DFT results

Within r²SCAN with spin-orbit coupling, by independent particles and with the shift to HSE06's gap, at long wavelengths, Ca2Bi2O7 [Imma] (gap: HSE06, wavelength: 430, thickness: 400) is found to have a n(0) (IPA, with SOC) of 2.14 and an independent-particle birefringence in the long-wavelength limit including SOC of 0.016.

cubic Na16In4GeTe12 [I23] (gap: HSE06, wavelength: 248, thickness: 500) was studied in r²SCAN with spin-orbit coupling, by independent particles and with the shift to HSE06's gap, at long wavelengths, where its n(0) (IPA, with SOC) equals 2.51 and its independent-particle birefringence in the long-wavelength limit including SOC equals 0.000.